First-principles data

We ran r2SCAN on K2ZrF6 (C2/c) and found that its frequency ω of the strongest infrared-active mode is 447 cm^-1, its intensity of the strongest IR band is 588 km/mol, its infrared intensity sum is 2294 km/mol and its highest polar longitudinal optical phonon frequency is 565 cm^-1.